With RPBE, we obtain for bulk diffusion of Ga in Cu (remark: the same calculation in r2SCAN missed its lab check) a migration energy of the substitutional gallium–copper vacancy complex of 0.71 eV.